Computed values

RPBE//rev-vdW-DF2 predicts that the deposition of ZrSi<sub>2</sub>(s) from ZrF<sub>4</sub>(g) and 4 SiH<sub>4</sub>(g), releasing 2 SiF<sub>2</sub>(g) and 8 H<sub>2</sub>(g) (remark: this method missed its lab check, putting depositions too far uphill) has a reaction energy (electronic) of 2.80 eV, a Δ<sub>r</sub>G at 200 °C, p<sub>i</sub> = 1 bar for every gas of -0.18 eV, a Δ<sub>r</sub>G at 300 °C, p<sub>i</sub> = 1 bar for every gas of -0.74 eV and a Δ<sub>r</sub>G at 400 °C, p<sub>i</sub> = 1 bar for every gas of -1.31 eV.
rev-vdW-DF2 gives the reaction Ti(N(CH3)2)3Cp(g) + 2 SiH2Cl2(g) → TiSi2(s) + CpH(g) + 3 CH3NCH2(g) + H2(g) + 4 HCl(g) (remark: this method missed its lab check, putting depositions too far uphill) a reaction energy (electronic) of 7.06 eV, a Δ<sub>r</sub>G at 200 °C, p<sub>i</sub> = 1 bar for every gas of 2.49 eV, a Δ<sub>r</sub>G at 300 °C, p<sub>i</sub> = 1 bar for every gas of 1.65 eV and a Δ<sub>r</sub>G at 400 °C, p<sub>i</sub> = 1 bar for every gas of 0.81 eV.
optB88-vdW//rev-vdW-DF2 gives the reaction Co(iPr-amd)2(g) + 4 SiH3Cl(g) → CoSi2(s) + 2 CH3CH(CH3)NCCH2(g) + 2 SiCl2(g) + 2 CH3CN(g) + C2H4(g) + 9 H2(g) (iPr-amd: N,N'-diisopropylacetamidinate) (remark: this method missed its lab check, putting depositions too far uphill) a reaction energy (electronic) of 7.36 eV, a Δ<sub>r</sub>G at 200 °C, p<sub>i</sub> = 1 bar for every gas of -1.43 eV, a Δ<sub>r</sub>G at 300 °C, p<sub>i</sub> = 1 bar for every gas of -2.98 eV and a Δ<sub>r</sub>G at 400 °C, p<sub>i</sub> = 1 bar for every gas of -4.55 eV.
r2SCAN+rVV10//rev-vdW-DF2 predicts that the net deposition reaction Mo(PF<sub>3</sub>)<sub>6</sub> (g) + 2 SiH<sub>3</sub>N(CH<sub>3</sub>)<sub>2</sub> (g) -> MoSi<sub>2</sub> (s) + 6 PF<sub>3</sub> (g) + 2 CH<sub>3</sub>NCH<sub>2</sub> (g) + 4 H<sub>2</sub> (g) (remark: this method missed its lab check, putting depositions too far uphill) has a reaction energy (electronic) of 5.80 eV, a Δ<sub>r</sub>G at 200 °C, p<sub>i</sub> = 1 bar for every gas of -1.34 eV, a Δ<sub>r</sub>G at 300 °C, p<sub>i</sub> = 1 bar for every gas of -2.64 eV and a Δ<sub>r</sub>G at 400 °C, p<sub>i</sub> = 1 bar for every gas of -3.93 eV.
optB88-vdW//rev-vdW-DF2 predicts that the reaction Ru(Me-amd)2(CO)2(g) → Ru(s) + 2 CH3CHNCH3(g) + CH2NH(g) + HCN(g) + 2 CO(g) (Me-amd: N,N'-dimethylacetamidinate) (remark: this method missed its lab check, putting depositions too far uphill) has a reaction energy (electronic) of 4.84 eV, a Δ<sub>r</sub>G at 200 °C, p<sub>i</sub> = 1 bar for every gas of 0.77 eV, a Δ<sub>r</sub>G at 300 °C, p<sub>i</sub> = 1 bar for every gas of 0.01 eV and a Δ<sub>r</sub>G at 400 °C, p<sub>i</sub> = 1 bar for every gas of -0.74 eV.
r2SCAN+rVV10//rev-vdW-DF2 predicts that the reaction Ir(EtCp)(cod)(g) + 1/2 CH3OH(g) → Ir(s) + cod(g) + EtCpH(g) + 1/2 HCHO(g) (EtCpH: 1-ethylcyclopentadiene, cod: 1,5-cyclooctadiene) (remark: this method missed its lab check, putting depositions too far uphill) has a reaction energy (electronic) of 0.62 eV, a Δ<sub>r</sub>G at 200 °C, p<sub>i</sub> = 1 bar for every gas of -0.44 eV, a Δ<sub>r</sub>G at 300 °C, p<sub>i</sub> = 1 bar for every gas of -0.64 eV and a Δ<sub>r</sub>G at 400 °C, p<sub>i</sub> = 1 bar for every gas of -0.85 eV.
optB88-vdW//rev-vdW-DF2 predicts that the reaction RhH(PF3)4(g) + 1/4 O2(g) → Rh(s) + 4 PF3(g) + 1/2 H2O(g) (remark: this method missed its lab check, putting depositions too far uphill) has a reaction energy (electronic) of 0.65 eV, a Δ<sub>r</sub>G at 200 °C, p<sub>i</sub> = 1 bar for every gas of -1.95 eV, a Δ<sub>r</sub>G at 300 °C, p<sub>i</sub> = 1 bar for every gas of -2.45 eV and a Δ<sub>r</sub>G at 400 °C, p<sub>i</sub> = 1 bar for every gas of -2.95 eV.
optB88-vdW//rev-vdW-DF2 gives the reaction 13 Al(C2H5)3(g) + 5 Ni(CH2CHCH2)2(g) → Ni5Al3(s) + 10 Al(CH2CHCH2)(C2H5)2(g) + 19/2 C2H4(g) + 19/2 C2H6(g) (remark: this method missed its lab check, putting depositions too far uphill) a reaction energy (electronic) of -7.37 eV, a Δ<sub>r</sub>G at 200 °C, p<sub>i</sub> = 1 bar for every gas of -13.68 eV, a Δ<sub>r</sub>G at 300 °C, p<sub>i</sub> = 1 bar for every gas of -14.96 eV and a Δ<sub>r</sub>G at 400 °C, p<sub>i</sub> = 1 bar for every gas of -16.18 eV.
RPBE//rev-vdW-DF2 gives the reaction Ni(CH2CHCH2)2(g) + 3 [Al(CH3)2Cl]2(g) → NiAl(s) + 2 Al(CH2CHCH2)(CH3)2(g) + 3 Al(CH3)Cl2(g) + 5 CH3(g) (remark: this method missed its lab check, putting depositions too far uphill) a reaction energy (electronic) of 9.93 eV, a Δ<sub>r</sub>G at 200 °C, p<sub>i</sub> = 1 bar for every gas of 4.78 eV, a Δ<sub>r</sub>G at 300 °C, p<sub>i</sub> = 1 bar for every gas of 3.84 eV and a Δ<sub>r</sub>G at 400 °C, p<sub>i</sub> = 1 bar for every gas of 2.91 eV.
r2SCAN+rVV10//rev-vdW-DF2 gives the reaction WBr5(g) + 15/17 (CH3)3CNH2(g) → W(s) + 20/17 CH3CCH(g) + 0.4412 N2(g) + 5 HBr(g) (remark: this method missed its lab check, putting depositions too far uphill) a reaction energy (electronic) of 5.53 eV, a Δ<sub>r</sub>G at 200 °C, p<sub>i</sub> = 1 bar for every gas of 1.59 eV, a Δ<sub>r</sub>G at 300 °C, p<sub>i</sub> = 1 bar for every gas of 0.92 eV and a Δ<sub>r</sub>G at 400 °C, p<sub>i</sub> = 1 bar for every gas of 0.25 eV.
optB88-vdW//rev-vdW-DF2 gives the reaction Ru(dmbd)(CO)3(g) + Al(C2H5)3(g) → RuAl(s) + dmbd(g) + 3 C2H4(g) + 3 CO(g) + 3/2 H2(g) (dmbd: 2,3-dimethylbutadiene) (remark: this method missed its lab check, putting depositions too far uphill) a reaction energy (electronic) of 4.22 eV, a Δ<sub>r</sub>G at 200 °C, p<sub>i</sub> = 1 bar for every gas of -0.61 eV, a Δ<sub>r</sub>G at 300 °C, p<sub>i</sub> = 1 bar for every gas of -1.49 eV and a Δ<sub>r</sub>G at 400 °C, p<sub>i</sub> = 1 bar for every gas of -2.36 eV.
optB88-vdW//rev-vdW-DF2 gives the reaction 2 Co(s) + B2H6(g) → 2 CoB(s) + 3 H2(g) (remark: not checked against measurements) a reaction energy (electronic) of -1.36 eV, a Δ<sub>r</sub>G at 200 °C, p<sub>i</sub> = 1 bar for every gas of -2.67 eV, a Δ<sub>r</sub>G at 300 °C, p<sub>i</sub> = 1 bar for every gas of -2.87 eV and a Δ<sub>r</sub>G at 400 °C, p<sub>i</sub> = 1 bar for every gas of -3.08 eV.